DFT results

clean β-Si3N4(0001) surface, C atom (in C3H8N; bonded to 2 H, N and C) of the adsorbed product of the step Hf(NEtMe)4 → Hf(NEtMe)3* + NEtMe*, surface coverage 0.67 nm⁻²
functional: PBEsol ΔSCF on r²SCAN+rVV10 geometries
remark: not checked against measurements; the surface is metastable, as it has a lower form; the product may have lower forms
C 1s XPS peak shift in binding energy, referenced to C with bonds to 2 H, N and C in Hf(NEtMe)4 vapour: 0.01 eV

CoSi2(111) (bare, Si-Co-Si termination), B atom (in BF2; bonded to 2 F, and to Co of the surface) of reacted BF3 (split into BF2 (on Co) and F (on Si)), surface coverage 0.91 nm⁻²
functional: r²SCAN ΔSCF on r²SCAN+rVV10 geometries
remark: its lab check passed, but had no case like this; other products may be lower
binding energy Eb of the boron 1s level with respect to the Fermi energy after calibration to one experimental line: 191.36 eV

clean Cu(111), ordered monolayer of the phosphonic acid C6H2F5O3P (R-PO(OH)2 → RPO3H* + ½ H2, R = pentafluorophenyl), 3.04 molecules per square nanometre, with 1 in the computational cell
functional: BEEF-vdW on rev-vdW-DF2 geometries
remark: not checked against measurements
monolayer formation energy per molecule from the uncoated substrate and the vapor (negative values favorable): -1.26 eV
φ (uncoated substrate): 4.97 eV

diamond cubic Si (Fd-3m), In on Si's site next to interstitial Fe, charge +1, spin 2, about Cs symmetry, nucleus: Si with 4 Si at 2.34 to 2.40 Å and 1 Fe at 2.84 Å, 2.84 Å from the atom with the most spin, mean of 2 alike
functional: PBEsol on HSE06 geometries
remark: another electronic state than HSE06's; not a gapped ground state in this method; the isotropic part lacks core polarization
Si-29 contact hyperfine constant: -4.53 MHz
²⁹Si dipolar hyperfine coupling T (A∥ = a_iso + 2T): -0.50 MHz

clean (100) surface of TiN, reaction RuO4 → RuO3* + O* at a full inhibitor layer of bis(dimethylamino)dimethylsilane (bound by SiMe2(NMe2)2 → SiC4H12N* + C2H6N*; 1.1 per nm²), less one molecule per cell,, slab cell with a surface area of 1.78 nm²
functional: rev-vdW-DF2//r²SCAN+rVV10
remark: not checked against measurements; its electronic state is in doubt; other bonds change too
reaction energy before product desorption, relative to the separated reactants: -7.62 eV

silicon nitride wet-etch step in which aqueous HF with H3PO4 breaks the Si-N bond of the model cluster Si(OH)3-NHSiH3, 3 extra explicit H2O, [preassociated etchant] = 1 M, associative mechanism
functional: PBE0-D3(BJ)/SMD//B3LYP-D4
remark: this method missed its lab check; in ωB97M-V/SMD it lies below a neighboring minimum, so is no barrier from that side
Gibbs free energy of TS2 (Si–N bond cleavage) relative to the separated reactants at 25 °C: -4.0 kJ/mol

VBr2 (C2/m)
functional: rev-vdW-DF2
remark: not checked against measurements; open d shells are described poorly without a U
harmonic formation enthalpy at 298 K relative to solid V and gaseous Br2 at 1 bar: -1.044 eV/atom

MoF6 adsorption complex on clean Co(0001), molecularly adsorbed at 1.19 per nm²
functional: r²SCAN+rVV10
remark: at best metastable, as a reacted form is lower in r2SCAN+rVV10
total Bader charge summed over the adsorbate atoms, net of nuclear charge: -1.01 e
change in surface work function due to the adsorbate: 0.87 eV
absolute value of the Hirshfeld magnetic moment on the adsorbate: 1.14 μ_B

gaseous SiH3Me, name: methylsilane
functional: ωB97M-V//ωB97X-D3(BJ)
C 2p character of the vertically ionized orbital: 51 %
Si 3p character of the vertically ionized orbital: 24 %
H 1s character of the vertically ionized orbital: 21 %
rms radius of the hole orbital for vertical ionization: 1.6 Å

bixbyite In2O3, beryllium replacing indium, In site, CN = 6 (O), d_avg = 2.19 Å, M = 1 μB (q = 0), 0 μB (q = -1)
functional: r²SCAN
remark: the same atoms are lower as another defect; the host also self-traps holes; from an extrapolated curve; such barriers missed their lab check, and real ones can be far lower
classical hole-capture energy barrier from the crossing of the configuration-coordinate curves, initial charge -1: 0.00 eV
Marcus hole-capture barrier, q = -1: 0.01 eV

Ni(CH3N(CH3)CH2C(CH3)O) adsorbed on Ni(111)
functional: r²SCAN+rVV10//rev-vdW-DF2
remark: the same calculation in rev-vdW-DF2 missed its lab check
formation energy (reference states: Ni(s), CH4(g), H2O(g), NH3(g), H2(g)): 5.10 eV

amorphous InGaZnO4 of low density (4.75 g/cm³), In atom (bonded to 5 O; 3.56 Å from the defect) at an O vacancy holding one H (charge +1; as H on metal; the missing O was bonded to 1 In and 3 Zn; nearest metals Zn at 1.9 Å, In at 1.9 Å, Zn at 2.0 Å, Zn at 3.1 Å and Zn at 3.2 Å)
functional: LAK on r²SCAN geometries
remark: such values missed their lab check, which had only other elements; a learned potential made the glass; the sign means little, as η is near 1
¹¹⁵In NMR quadrupolar coupling parameter C_Q: 238 MHz